Computed values

r2SCAN predicts that Nb₃CP (Cmcm) has a shear elastic modulus of 116 GPa, a Young's modulus E of 300 GPa, a Poisson ratio of 0.29, a density ρ of 7.58 g/cc, an incompressibility K of 233 GPa and a universal elastic anisotropy index of 0.27.
r2SCAN+rVV10 predicts that Sr2PtBr (P21/m) has an ε_2^inter(0.5 eV) of 19, an ε_2^inter(0.75 eV) of 13, an ε_2^inter(1 eV) of 9.0, an ε_2^inter(1.25 eV) of 3.7, an ε_2^inter(1.5 eV) of 3.3 and an ε_2^inter(2 eV) of 6.6.
r2SCAN predicts that TaMnRh₂ (I4/mmm) has an atomic volume of 14.9 A^3/atom.
r2SCAN predicts that Sc2CoCuC (P4/mmm) has an unscreened Drude ħω_p of 2.99 eV, a lowest bulk plasmon energy of 14.45 eV, a solar-weighted absorptance of an optically thick sample of 49 %, a T_lum (film thickness 10 nm) of 31 %, a hyperbolic bandwidth of 0.00 eV and an interband ε_2 averaged over 800–2500 nm of 27.
r2SCAN+rVV10 predicts that C₁₄H₁₂ClNO₃S (P1̄) has an average Bader charge of C of 0.09 e, an average Bader charge of H of 0.11 e, an average Bader charge of O of -1.32 e, an average Bader charge of N of -1.44 e, an average Bader charge of S of 3.16 e and an average Bader charge of Cl of -0.24 e.
r2SCAN+rVV10 predicts that K₂Pa₂PuTe₆ (C2/m) has a μ_Pa of 1.21 μB and a μ_Pu of 5.26 μB.
r2SCAN+rVV10 gives KHo2CuSe4 (Cmcm) an occupied Se 4p band center relative to the valence band maximum of -2.85 eV.
r2SCAN predicts that TaPd₂Zn (P4/mmm) has a shear elastic modulus of 75.7 GPa, a Young's modulus E of 200 GPa, a Poisson ratio of 0.32, a density ρ of 12.7 g/cc, an incompressibility K of 189 GPa and a universal elastic anisotropy index of 0.89.
r2SCAN predicts that V6AlAs (Pm-3) has a μ_V of 0.16 μB.
r2SCAN+rVV10 gives K₂ScP₂S₇ (P1̄) a nearest-neighbour P–S distance of 1.99 angstrom, a nearest-neighbour Sc–S distance of 2.59 angstrom and a nearest-neighbour K–S distance of 3.08 angstrom.
r2SCAN+rVV10 predicts that Cs₃CeBi₂S₆ (C2/m) has a μ_Ce of 1.00 μB.
r2SCAN gives ScAlGe (Cmcm) an atomic volume of 17.9 A^3/atom.
r2SCAN predicts that Ag₃CrO₆ (Cmc2₁) has a second-order elastic constant C44 of 13.4 GPa, a second-order elastic constant C55 of 15.1 GPa and a second-order elastic constant C66 of 19.3 GPa.
r2SCAN predicts that Na₅CuO₂(CO₃) (Pmm2) has a nearest-neighbour C–O distance of 1.29 angstrom, a nearest-neighbour Cu–O distance of 1.79 angstrom and a nearest-neighbour Na–O distance of 2.22 angstrom.
r2SCAN+rVV10 predicts that BaCaN (R3m) has an atomic volume of 28.6 A^3/atom.
r2SCAN gives NaSbP₂S₆ (P2₁/c) a shear elastic modulus of 11.4 GPa, a Young's modulus E of 28.7 GPa, a Poisson ratio of 0.26, a density ρ of 2.86 g/cc, an incompressibility K of 19.6 GPa and a universal elastic anisotropy index of 0.30.